Calculated properties

Formula & Symmetry & Functional & Result \\
\hline
NaGe$_3$AsP$_2$ & Pmc2$_1$, #26 & r2SCAN meta-GGA & electron mass (along c) 0.37 m_e; electron mass (along a) 0.48 m_e; electron mass (along b) 0.54 m_e \\
K4BeBi2 & R-3m & r2SCAN+rVV10 & electron mass (in the ab plane) 0.24 m_e; electron mass (along c) 0.23 m_e \\
BaMnO2Se & Cmcm & r2SCAN meta-GGA & electron mass (along c) 4.5 m_e; electron mass (along b) 6.9 m_e; electron mass (along a) 8.5 m_e \\
Bi$_{17}$W$_3$O$_{33}$ & P1, #1 & r2SCAN+U & electron mass (at 22° from [10−1]) 1.3 m_e; electron mass (at 24° from [111]) 2.3 m_e; electron mass (at 12° from [1−11]) 4.5 m_e \\
C$_{11}$H$_6$Cl$_2$FN & P$\bar{1}$, #2 & r2SCAN+rVV10 & electron mass (at 5° from the normal to the bc plane) 2.9 m_e; electron mass (at 7° from [011]) 4.9 m_e; electron mass (at 13° from [01−1]) 11 m_e \\
Tl9CeTe6 & I4/m & r2SCAN+rVV10 & electron mass (in the ab plane) 0.27 m_e; electron mass (along c) 0.16 m_e \\
CsCdBr$_2$F & P4/mmm, #123 & r2SCAN+rVV10 & electron mass (in the ab plane) 0.24 m_e; electron mass (along c) 0.41 m_e \\
CuInPuS$_3$ & Cmcm, #63 & r2SCAN meta-GGA & electron mass (along a) 5.6 m_e; electron mass (along c) 7.0 m_e \\
Cs2CeAcS4 & P2/m & r2SCAN+rVV10 & electron mass (at 16° from the normal to the ab plane) 0.99 m_e; electron mass (along b) 1.0 m_e; electron mass (at 16° from a) 1.2 m_e \\
K$_2$U$_3$O$_8$(TeO$_3$)$_2$ & P$\bar{1}$, #2 & r2SCAN meta-GGA & electron mass (along b) 14 m_e \\
Ba$_3$In$_2$MoO$_9$ & Immm, #71 & r2SCAN meta-GGA & electron mass (along a) 1.4 m_e; electron mass (along c) 5.1 m_e; electron mass (along b) 15 m_e \\
Ba$_2$HfSe$_4$ & P2$_1$/m, #11 & r2SCAN+rVV10 & electron mass (at 5° from the normal to the ab plane) 0.52 m_e; electron mass (along b) 0.86 m_e; electron mass (at 5° from a) 0.89 m_e \\
C$_{13}$H$_{14}$N$_2$O & P$\bar{1}$, #2 & r2SCAN+rVV10 & electron mass (at 24° from [1−1−1]) 1.7 m_e; electron mass (at 26° from the normal to the bc plane) 6.0 m_e; electron mass (at 19° from [11−1]) 9.6 m_e \\
Ba$_2$AsI & R$\bar{3}$m, #166 & r2SCAN+rVV10 & electron mass (in the ab plane) 0.44 m_e; electron mass (along c) 0.45 m_e \\
CrPS4 & C2/m & r2SCAN+rVV10 & electron mass (along b) 0.69 m_e; electron mass (along a) 1.0 m_e; electron mass (normal to the ab plane) 14 m_e \\
RbNaAg$_2$Cl$_4$ & I222, #23 & r2SCAN+rVV10 & electron mass (along a) 0.47 m_e; electron mass (along b) 0.52 m_e; electron mass (along c) 0.90 m_e \\
LiLaS$_2$ & P2$_1$/c, #14 & r2SCAN meta-GGA & electron mass (at 12° from a) 0.67 m_e; electron mass (along b) 0.96 m_e; electron mass (at 12° from the normal to the ab plane) 1.3 m_e \\
GeN$_2$Br$_2$ & C2/m, #12 & r2SCAN+rVV10 & electron mass (along b) 0.31 m_e; electron mass (along a) 0.31 m_e; electron mass (normal to the ab plane) 23 m_e \\
CaRhF$_5$ & C2/c, #15 & r2SCAN meta-GGA & electron mass (along c) 0.69 m_e; electron mass (along b) 9.8 m_e; electron mass (normal to the bc plane) 35 m_e \\
BaSrZnSe$_3$ & Pnma, #62 & r2SCAN+rVV10 & electron mass (along b) 0.26 m_e; electron mass (along a) 0.61 m_e; electron mass (along c) 1.1 m_e \\
LaVON2 & P1 & r2SCAN meta-GGA & electron mass (at 14° from b) 0.59 m_e; electron mass (at 13° from [1−11]) 1.9 m_e; electron mass (at 26° from the normal to the bc plane) 31 m_e \\
SrAcNpN$_4$ & I4mm, #107 & r2SCAN meta-GGA & electron mass (in the ab plane) 44 m_e \\
AgUF$_6$ & R$\bar{3}$, #148 & r2SCAN+U & electron mass (in the ab plane) 7.6 m_e; electron mass (along c) 5.6 m_e \\
monoclinic Li3CeBi2Se6 & C2/m, #12 & r2SCAN meta-GGA & electron mass (at 2° from a) 1.3 m_e; electron mass (along b) 1.9 m_e; electron mass (at 2° from the normal to the ab plane) 2.4 m_e \\
RbBeGaBr$_4$ & P2$_1$/m, #11 & r2SCAN+rVV10 & electron mass (along b) 0.57 m_e; electron mass (at 9° from a) 0.58 m_e; electron mass (at 9° from the normal to the ab plane) 1.3 m_e \\
lanthanum cuprate & Cmce, #64 & r2SCAN meta-GGA & electron mass (along a) 1.1 m_e; electron mass (along c) 1.1 m_e \\
RbMgAsCl$_6$ & P312, #149 & r2SCAN+rVV10 & electron mass (in the ab plane) 2.1 m_e; electron mass (along c) 1.6 m_e \\
Ba$_3$Sn$_2$P$_4$ & P2$_1$/c, #14 & r2SCAN+rVV10 & electron mass (along [101]) 0.19 m_e; electron mass (along b) 0.92 m_e; electron mass (along [10−1]) 1.6 m_e \\
calcium chromate(V) & C2, #5 & r2SCAN+U & electron mass (along c) 5.3 m_e; electron mass (normal to the bc plane) 8.9 m_e; electron mass (along b) 18 m_e \\
Th(AsO4)Cl & C2/m & r2SCAN meta-GGA & electron mass (along b) 1.8 m_e; electron mass (along c) 1.9 m_e; electron mass (normal to the bc plane) 10 m_e \\
K$_3$Na$_3$CdCl$_8$ & R$\bar{3}$m, #166 & r2SCAN+rVV10 & electron mass (in the ab plane) 0.52 m_e; electron mass (along c) 0.57 m_e \\
gallium trichloride & C2/m, #12 & r2SCAN+rVV10 & electron mass (along b) 0.60 m_e; electron mass (at 2° from the normal to the ab plane) 0.66 m_e; electron mass (at 2° from a) 0.70 m_e \\